a regular C-O bond near the interface of SiO2 on 4H-SiC(1-100), 0.4 Å into the amorphous SiO2 from interface 1, total charge 0, reaction: C-O + H2O → C-OH + H-O | r2SCAN+rVV10 (remark: one path at one site in one model; may include a change elsewhere in the stack; not checked against measurements) | energy of the transition state relative to the neutral site alone and H2O in the gas: 1.97 eV